CdZn7O8 (P3m1) / r²SCAN / volume: 12 Å³/atom
CaNiF$_{6}$ (R$\bar{3}$, rhombohedral), +1.2% biaxial strain in the (11-20) plane / GGA-PBEsol / calculated E$_{g}$ (direct): 1.499 eV
MnCo$_{4}$Fe$_{4}$ (I4/mmm, tetragonal) / MACE-MPA-0 (machine-learned potential) / heat of formation: 0.0 eV per atom
full-Heusler Co$_{2}$FeAl, +1.6% biaxial strain in the (110) plane / GGA-PBEsol / magnetic moment: 1.2 μB per atom [measured: unstrained Co2FeAl (Fm-3m): saturation moment per atom 1.38 μB]
PbZrO$_{3}$ (lead(II) zirconate) (Pbam, orthorhombic) / optPBE-vdW / electron effective mass m*: 0.39 m0
cubic Laves phase lanthanum dialuminide (Fd$\bar{3}$m, cubic) / GGA-PBEsol (remark: without LO-TO splitting) / highest phonon wavenumber at q = 0 (without LO–TO splitting): 329 cm-1
Ca4Al2Ge2AsP (Pm) / HSE06 (remark: doubtful) / 589 nm extinction coefficient: 0.735
UFe6Ge6 (P6/mmm, no. 191) / HSE12 (remark: doubtful: the result may owe much to the strain of another method's geometry) / density of states within about 0.4 eV of the Fermi energy: 0.198 states/eV per atom / spin polarization around the Fermi energy: -14.10 %
NbW$_{8}$ (I4/mmm, tetragonal), +1.5% biaxial strain in the (001) plane / OFR2 / density of states within about 0.2 eV of the Fermi energy: 0.405 states/eV per atom
Mn4NbW (P-3m1, #164), +2% isotropic strain within the (0001) plane / GGA-PBEsol / volume: 13 Å³/atom
ilmenite cadmium metastannate (R$\bar{3}$, rhombohedral) / HSE06 / volume: 13 Å³/atom
SnSe2 (R-3m), on the lattice of ZrSe2 / HSE06+D3 (remark: doubtful: two programs disagree under rev-vdW-DF2) / calculated band gap: 1.1 eV [measured: SnSe2 (P-3m1): band gap 1.0 eV (n-type)]
TiAlMo12 (P2/m) / PET-OMAD-S (machine-learned potential) / volume: 15 Å³/atom
V2Co3Ni (C2) / PBEsol+DMFT / calculated band gap: 0.0 eV
C10H9N3 (P-1), at 1.5 GPa / optB88-vdW / direction-averaged hole mass m$_{h}$ (harmonic mean): 2.671 m0
ordered Mg$_{0.5}$Cd$_{0.5}$Se (P4/mmm, tetragonal) / GGA-PBEsol / density of states within about 0.2 eV of the Fermi energy: 0.150 states/eV per atom